Computed values

Compound; Case; Theory; ⁶⁷Zn electric quadrupole coupling e²qQ/h [MHz]; Voronoi atomic spin population ρ [electrons]
wurtzite ZnO; vanadium incorporated on the zinc sublattice, charge +1, spin 1, about C3v symmetry, nucleus: Zn with 4 O at 1.96 to 2.02 Å, 3.26 Å from the atom with the most spin, mean of 3 alike; DD-PBE0 on HSE06 geometries; 9.57; 0.002
α-Al₂O₃; silicon-zinc pair (SiAl–ZnAl), charge +1, spin 1/2, about C1 symmetry, nucleus: Zn with 6 O at 1.92 to 2.24 Å, part of the defect, 2.07 Å from the atom with the most spin; r²SCAN on HSE06 geometries; -29.7; 0.146